First-principles data

| formula | space group | system | theory | remark | surface energy [J/m²] |
|---|---|---|---|---|---|
| Ca9As2S6(301) surface | Pnma, orthorhombic | - | DFT-r2SCAN | may be polar | 0.81 |
| ZnIr4(121) surface | I4/m, tetragonal | - | DFT-r2SCAN | - | 2.17 |
| La3BN | Pnma | (031) surface | DFT-r2SCAN | perhaps lowered by a distortion | 0.75 |
| Ca12Hf5GeO24 | P-1 | (03-1) surface | DFT-r2SCAN | - | 1.16 |
| MoN2(10-12) surface | P-6m2, hexagonal | - | DFT-r2SCAN | may be polar | 2.49 |
| Ni3Th3Sb4(310) surface | I-43d, cubic | spin polarization neglected | DFT-r2SCAN | may be polar | 1.39 |
| V-phase AlSc2Si2(110) surface | - | - | DFT-r2SCAN | - | 1.46 |
| Al2Cu2SeS3(001) surface | C2, monoclinic | - | DFT-r2SCAN | - | 0.56 |
| PdNa2C2(11-20) surface | P-3m1, trigonal | - | DFT-r2SCAN | - | 0.49 |
| Sn5Al12CdO24(010) surface | Pm, monoclinic | - | DFT-r2SCAN | - | 1.01 |
| Ba16GdSc15O40 | Pm | (001) surface | DFT-r2SCAN | - | 0.95 |
| V2TeO7(010) surface | P212121, orthorhombic | - | DFT-r2SCAN | perhaps lowered by a distortion | 0.27 |